First-principles data

shorted capacitor of polar (Pca21) Hf0.5Zr0.5O2 (001) on Ti-ended TiN(111) and under W(110), 8 cation planes thick, ordered alloy, rock-salt TiN and bcc W strained to fit the film, abrupt single-domain model, polarization counted from cubic fluorite; LDA on r2SCAN+rVV10 geometries (remark: not checked against measurements); difference between the polarities in the two interfaces' mean electron barrier (polarized up minus down): 0.50 eV; energy difference between the polarities (polarized up minus down): -0.59 J/m²
a shorted capacitor of tetragonal (P4mm) PbTiO3 (001) between Ir-ended IrAl(001) electrodes, 16 cation planes thick, ending in TiO2 below and PbO above, CsCl-type IrAl strained to fit the film, abrupt single-domain model; r2SCAN+rVV10 (remark: not checked against measurements; the electrode is strained by up to 8.3%; carriers spilled into the film in r2SCAN+rVV10, so barriers and fields reflect a pinned band edge, not the interface); difference between the polarities in the two interfaces' mean electron barrier (polarized up minus down): 0.57 eV; voltage on the top electrode that makes both polarities equally stable (to first order): 0.45 V
Ru/o-Hf0.5Zr0.5O2/Ru stack in short circuit ((111)-oriented Pca2_1 film, (0001)-oriented metal), 6 cation planes thick, ordered alloy, hcp Ru strained to fit the film, abrupt single-domain model, polarization counted from cubic fluorite, with 1/2 O added for each outermost cation at its top interface; RPBE on r2SCAN+rVV10 geometries (remark: not checked against measurements); difference between the polarities in the two interfaces' mean electron barrier (polarized up minus down): -0.02 eV; energy difference between the polarities (polarized up minus down): -0.46 J/m²
TiN/Al0.67Sc0.33N/TiN stack in short circuit ((0001)-oriented wurtzite film, Ti-terminated (111) electrodes), 8 cation planes thick, ordered alloy with zigzag chains of the rarer cation, rock-salt TiN strained to fit the film, abrupt single-domain model, with 2/3 N added for each outermost cation at its top interface; RPBE on r2SCAN+rVV10 geometries (remark: not checked against measurements; the electrode is strained by up to 5.6%; an electrode reconstructed); difference between the polarities in the two interfaces' mean electron barrier (polarized up minus down): -0.56 eV; energy difference between the polarities (polarized up minus down): -0.95 J/m²
Pt(111)/wz-Al0.67Sc0.33N(0001)/Pt(111) heterostructure under short-circuit conditions, 8 cation planes thick, ordered alloy with zigzag chains of the rarer cation, fcc Pt strained to fit the film, abrupt single-domain model, with Si in place of all the outermost cations at its top interface; r2SCAN+rVV10 (remark: not checked against measurements; an electrode reconstructed); difference between the polarities in the two interfaces' mean electron barrier (polarized up minus down): 0.15 eV; energy difference between the polarities (polarized up minus down): 0.56 J/m²; voltage on the top electrode that makes both polarities equally stable (to first order): -0.26 V
a shorted capacitor of polar (Pca21) Hf0.5Zr0.5O2 (001) between Mo(110) electrodes, 8 cation planes thick, ordered alloy, bcc Mo strained to fit the film, abrupt single-domain model, polarization counted from cubic fluorite, with 1/6 O added for each outermost cation at its top interface; LDA on r2SCAN+rVV10 geometries (remark: not checked against measurements); difference between the polarities in the two interfaces' mean electron barrier (polarized up minus down): 0.09 eV; energy difference between the polarities (polarized up minus down): -0.07 J/m²
ferroelectric Pca2_1 Hf0.5Zr0.5O2(001) film sandwiched between Ti-terminated TiN(111) electrodes under short-circuit conditions, 8 cation planes thick, ordered alloy, rock-salt TiN strained to fit the film, abrupt single-domain model, polarization counted from cubic fluorite, with 1/6 O added for each outermost cation at its top interface; RPBE on r2SCAN+rVV10 geometries (remark: not checked against measurements; sensitive to spin); difference between the polarities in the two interfaces' mean electron barrier (polarized up minus down): 0.19 eV
W/o-Hf0.5Zr0.5O2/W stack in short circuit ((001)-oriented Pca2_1 film, (110)-oriented metal), single-domain ordered alloy 8 cation planes thick, atomically sharp interfaces, body-centered cubic tungsten strained to the film, polarization measured from cubic fluorite, top contact with 1/2 additional fluorine atoms per outermost cation; TASK on r2SCAN+rVV10 geometries (remark: not checked against measurements); difference between the polarities in the two interfaces' mean electron barrier (polarized up minus down): 0.17 eV
a shorted capacitor of tetragonal (P4mm) PbTiO3 (001) between Pt(001) electrodes, 17 cation planes thick, ending in PbO, fcc Pt strained to fit the film, abrupt single-domain model, with Sr in place of all the outermost cations at its top interface; PBEsol on r2SCAN+rVV10 geometries (remark: not checked against measurements; carriers spilled into the film in r2SCAN+rVV10, so barriers and fields reflect a pinned band edge, not the interface); difference between the polarities in the two interfaces' mean electron barrier (polarized up minus down): -0.70 eV
Mo(110)/wz-Al0.67Sc0.33N(0001)/Mo(110) heterostructure under short-circuit conditions, 8 cation planes thick, ordered alloy with zigzag chains of the rarer cation, bcc Mo strained to fit the film, abrupt single-domain model, with 2/3 N added for each outermost cation at its top interface; PBEsol on r2SCAN+rVV10 geometries (remark: not checked against measurements; an electrode reconstructed); difference between the polarities in the two interfaces' mean electron barrier (polarized up minus down): -0.19 eV; energy difference between the polarities (polarized up minus down): -1.37 J/m²
short-circuited thin-film capacitor of (001)-oriented P4mm PbTiO3 contacted by the RuO2 planes of two SrRuO3(001) electrodes, 17 cation planes thick, ending in PbO, cubic perovskite SrRuO3 strained to fit the film, abrupt single-domain model, with Sr in place of all the outermost cations at its top interface; RPBE on r2SCAN+rVV10 geometries (remark: not checked against measurements; carriers spilled into the film in r2SCAN+rVV10, so barriers and fields reflect a pinned band edge, not the interface; sensitive to spin; a band edge is near the Fermi level in r2SCAN+rVV10, so carriers may spill into the film); difference between the polarities in the two interfaces' mean electron barrier (polarized up minus down): -0.38 eV
shorted capacitor of wurtzite Al0.67Sc0.33N (0001) on Ti-ended TiN(111) and under Ru(0001), 8 cation planes thick, ordered alloy with zigzag chains of the rarer cation, rock-salt TiN and hcp Ru strained to fit the film, abrupt single-domain model; PBEsol on r2SCAN+rVV10 geometries (remark: not checked against measurements; the bottom electrode is strained by up to 5.6%); difference between the polarities in the two interfaces' mean electron barrier (polarized up minus down): -0.43 eV; energy difference between the polarities (polarized up minus down): -1.45 J/m²